Computed values

HSE06 on r²SCAN geometries run on amorphous indium gallium zinc oxide with an atomic ratio of In:Ga:Zn = 1:2:1, O atom (bonded to 1 In, 1 Ga and 1 Zn; 3.05 Å from the defect) at interstitial H (charge -1; as a hydroxyl; nearest metals Ga at 2.2 Å, Zn at 2.4 Å, Zn at 2.5 Å, Ga at 2.5 Å and Zn at 2.6 Å) (remark: such values missed their lab check; a learned potential made the glass; metals trap two of the electrons, and in HSE06 such forms are almost never as stable as charge +1; includes a lasting rearrangement of the glass) finished: ¹⁷O quadrupolar coupling constant C_Q = 5.71 MHz
LAK on r²SCAN geometries run on amorphous indium gallium zinc oxide with an atomic ratio of In:Ga:Zn = 10:1:1, O atom (bonded to 3 In and 1 Zn; 2.78 Å from the defect) at an O vacancy (charge +2; the missing O was bonded to 2 In and 1 Zn; nearest metals Zn at 1.7 Å, In at 2.5 Å, In at 2.6 Å, In at 3.4 Å and In at 3.5 Å) (remark: such values missed their lab check; a learned potential made the glass) finished: ¹⁷O quadrupolar coupling constant C_Q = -2.82 MHz
r²SCAN run on amorphous Ga-Zn oxide (Ga:Zn = 2:1), O atom (bonded to 2 Ga and 1 Zn; 2.58 Å from the defect) at an O vacancy (charge +2; the missing O was bonded to 2 Ga and 2 Zn; nearest metals Ga at 2.1 Å, Ga at 2.3 Å, Zn at 2.4 Å, Zn at 2.7 Å and Ga at 3.6 Å) (remark: such values missed their lab check; a learned potential made the glass) finished: ¹⁷O quadrupolar coupling constant C_Q = 5.39 MHz, EFG asymmetry parameter η = 0.27
HSE06 on r²SCAN geometries run on amorphous In-Ga-Zn oxide (In:Ga:Zn = 4:1:1), O atom (bonded to 4 In; to 3 In without the defect; 3.70 Å from the defect) at an O vacancy (charge +2; the missing O was bonded to 2 In and 1 Zn; nearest metals Zn at 1.9 Å, In at 1.9 Å, In at 2.3 Å, In at 3.1 Å and In at 3.2 Å) (remark: such values missed their lab check; a learned potential made the glass) finished: ¹⁷O quadrupolar coupling constant C_Q = 2.36 MHz
LAK on r²SCAN geometries run on a-GaZnO (Ga:Zn = 1:5), O atom (bonded to 1 Ga and 3 Zn; 1.71 Å from the defect) at an O vacancy holding two H (charge +2; as one H on metal and a hydroxyl; the missing O was bonded to 4 Zn; nearest metals Zn at 1.9 Å, Zn at 2.0 Å, Zn at 2.4 Å, Zn at 2.7 Å and Zn at 3.5 Å) (remark: such values missed their lab check; a learned potential made the glass) finished: ¹⁷O quadrupolar coupling constant C_Q = -3.27 MHz
HSE06 on r²SCAN geometries run on a-InZnO (In:Zn = 5:1), O atom (bonded to 3 In and 1 Zn; 3.16 Å from the defect) at an O vacancy holding two H (charge 0; as two H on metals; the missing O was bonded to 2 In and 1 Zn; nearest metals Zn at 2.0 Å, In at 2.2 Å, In at 2.5 Å, Zn at 2.7 Å and In at 3.5 Å) (remark: such values missed their lab check; a learned potential made the glass; includes a lasting rearrangement of the glass) finished: ¹⁷O quadrupolar coupling constant C_Q = 3.60 MHz
r²SCAN run on a-InZnO (In:Zn = 1:1), O atom (bonded to 3 In and 1 Zn; to 4 In without the defect; 2.15 Å from the defect) at an O vacancy (charge +2; the missing O was bonded to 3 In and 1 Zn; nearest metals Zn at 1.8 Å, In at 2.5 Å, In at 2.7 Å, In at 2.7 Å and Zn at 3.0 Å) (remark: such values missed their lab check; a learned potential made the glass; includes a lasting rearrangement of the glass; the sign means little, as η is near 1) finished: ¹⁷O quadrupolar coupling constant C_Q = 1.13 MHz, EFG asymmetry parameter η = 0.99
LAK on r²SCAN geometries run on amorphous indium gallium zinc oxide with an atomic ratio of In:Ga:Zn = 2:3:1, O atom (bonded to 2 In, 1 Ga and 1 Zn at 2.02 to 2.37 Å), quenched, defect-free, sample ID 6 (remark: such values missed their lab check; a learned potential made the glass) finished: ¹⁷O quadrupolar coupling constant C_Q = -0.50 MHz
r²SCAN run on amorphous indium gallium zinc oxide with an atomic ratio of In:Ga:Zn = 1:1:2, O atom (bonded to 3 In and 1 Zn; 3.52 Å from the defect) at an O vacancy holding two H (charge +2; as one H on metal and a hydroxyl; the missing O was bonded to 1 In, 1 Ga and 2 Zn; nearest metals Zn at 2.0 Å, Zn at 2.0 Å, In at 2.2 Å, Ga at 2.4 Å and Zn at 3.4 Å) (remark: such values missed their lab check; a learned potential made the glass) finished: ¹⁷O quadrupolar coupling constant C_Q = -1.73 MHz, EFG asymmetry parameter η = 0.20
r²SCAN with semicore states run on amorphous indium gallium zinc oxide with an atomic ratio of In:Ga:Zn = 3:1:1, O atom (bonded to 2 In, 1 Ga and 1 Zn at 1.92 to 2.31 Å), quenched, defect-free, sample ID 7 (remark: such values missed their lab check; a learned potential made the glass) finished: ¹⁷O quadrupolar coupling constant C_Q = 2.03 MHz
r²SCAN run on amorphous Ga-Zn oxide (Ga:Zn = 1:2), O atom (bonded to 2 Ga and 2 Zn; 3.77 Å from the defect) at an O vacancy (charge +2; the missing O was bonded to 1 Ga and 3 Zn; nearest metals Zn at 2.1 Å, Ga at 2.3 Å, Zn at 2.5 Å, Zn at 2.7 Å and Zn at 2.9 Å) (remark: such values missed their lab check; a learned potential made the glass; includes a lasting rearrangement of the glass) finished: ¹⁷O quadrupolar coupling constant C_Q = 2.72 MHz, EFG asymmetry parameter η = 0.73
HSE06 on r²SCAN geometries run on a-InGaO (In:Ga = 1:1), O atom (bonded to 3 In and 1 Ga; 3.17 Å from the defect) at an O vacancy holding one H (charge +1; as H on metal; the missing O was bonded to 2 In and 2 Ga; nearest metals Ga at 1.6 Å, In at 2.2 Å, In at 2.3 Å, Ga at 2.6 Å and Ga at 3.6 Å) (remark: such values missed their lab check; a learned potential made the glass) finished: ¹⁷O quadrupolar coupling constant C_Q = 2.00 MHz
LAK on r²SCAN geometries run on amorphous indium gallium zinc oxide with an atomic ratio of In:Ga:Zn = 2:1:3, O atom (bonded to 1 In, 1 Ga and 2 Zn; 2.85 Å from the defect) at an O vacancy holding two H (charge 0; as two H on metals; the missing O was bonded to 2 In and 2 Zn; nearest metals In at 2.2 Å, In at 2.2 Å, Zn at 2.4 Å, Zn at 3.1 Å and Zn at 3.1 Å) (remark: such values missed their lab check; a learned potential made the glass) finished: ¹⁷O quadrupolar coupling constant C_Q = -2.32 MHz
LAK on r²SCAN geometries run on a-InZnO (In:Zn = 2:1), O atom (bonded to 3 In; 3.55 Å from the defect) at an O vacancy holding one H (charge -1; as H on metal; the missing O was bonded to 3 In; nearest metals In at 1.7 Å, In at 1.9 Å, In at 2.2 Å, In at 3.3 Å and In at 3.7 Å) (remark: such values missed their lab check; a learned potential made the glass; it may ionize in a larger cell; metals trap two of the electrons, and in HSE06 such forms are almost never as stable as charge +1) finished: ¹⁷O quadrupolar coupling constant C_Q = 4.76 MHz
LAK on r²SCAN geometries run on amorphous Ga-Zn oxide (Ga:Zn = 1:1), O atom (bonded to 1 Ga and 3 Zn at 1.90 to 2.05 Å), defect-free, quenched sample 5 (remark: such values missed their lab check; a learned potential made the glass) finished: ¹⁷O quadrupolar coupling constant C_Q = 1.21 MHz
LAK on r²SCAN geometries run on a-InGaO (In:Ga = 1:2), O atom (bonded to 1 In and 2 Ga at 1.80 to 2.05 Å), quenched, defect-free, sample ID 8 (remark: such values missed their lab check; a learned potential made the glass) finished: ¹⁷O quadrupolar coupling constant C_Q = 5.10 MHz